Calculated properties

1. Al4NiCoO8 [#216]: MACE-MPA-0 (machine-learned potential) (remark: not the ground state; without LO-TO splitting) ω_max(Γ) 697 cm^-1
2. Li2CdGeTe4 [I-42m]: PET-OMat-S (machine-learned potential) (remark: without LO-TO splitting) ω_max(Γ) 325 cm^-1
3. Ag8Si [#139]: PET-OMAD-S (machine-learned potential) (remark: without LO-TO splitting) ω_max(Γ) 175 cm^-1
4. CoNiMn2 [P-6m2]: MACE-MPA-0 (machine-learned potential) (remark: without LO-TO splitting) ω_max(Γ) 245 cm^-1